Q: What does r²SCAN+rVV10 give for Sr3USc2As6 (C2/m)?
A: The U 6d electron count per atom (filled states) is 3.0, the U 5f electron count per atom (filled states) is 2.7, the uranium 5f band centre (filled states only, valence band top at zero) is -0.59 eV, the Sc 3d electron count per atom (filled states) is 1.6, the As 4s electron count per atom (filled states) is 1.6 and the arsenic 4s band centre (filled states only, valence band top at zero) is -9.46 eV.

Q: What does DFT (r2SCAN) give for LaIn2Pb (P4/mmm, #123)?
A: The La 5d electron count per atom (filled states) is 2.4, the lanthanum 5d band centre (filled states only, Fermi level at zero) is -2.23 eV, the La 4f electron count per atom (filled states) is 0.2, the lanthanum 4f band centre (filled states only, Fermi level at zero) is -1.15 eV, the In 5s electron count per atom (filled states) is 1.2 and the indium 5s band centre (filled states only, Fermi level at zero) is -5.09 eV.